Calculated properties

compound  space group  functional  density of states within about 0.4 eV of the Fermi energy [states/eV per atom]
CuAl2-type In2Cu  I4/mcm  AM05  0.371